Computed values

Within r²SCAN, monoclinic Sr<sub>3</sub>Cu<sub>9</sub>Al<sub>2</sub> in C2/m is found to have a lattice constant a of 10.88 Å, a lattice constant b of 12.51 Å and a lattice constant c of 4.156 Å.